First-principles data

GeH2 in Pnma / HLE17 / DOS near E<sub>F</sub> (about ±0.4 eV) 0.024 states/eV per atom
La<sub>2</sub>Au<sub>3</sub>Sn<sub>6</sub> in I4mm / DFT-PBEsol / DOS near E<sub>F</sub> (about ±0.4 eV) 0.388 states/eV per atom
CaTaO3 in I4/mcm / DFT (LDA) / DOS near E<sub>F</sub> (about ±0.4 eV) 0.296 states/eV per atom
CrWB<sub>8</sub> in Pmn2<sub>1</sub> / DFT-r2SCAN / DOS near E<sub>F</sub> (about ±0.4 eV) 0.112 states/eV per atom